Within AK13, Sn3P4 (No. 215) is found to have a harmonic average of the effective mass of holes over crystal directions of 0.405 mₑ.

Ga2In2Te3Se3 (No. 8) was studied in r2SCAN+D3(BJ), where its harmonic average of the effective mass of holes over crystal directions equals 0.448 mₑ, its maximum phonon frequency at Γ (simulation cell) equals 252.6 cm-1 and its energy of mixing ΔE_mix (reference states: InGaSe3 and InGaTe3, both in space group Cmc21) equals 28.77 meV per atom.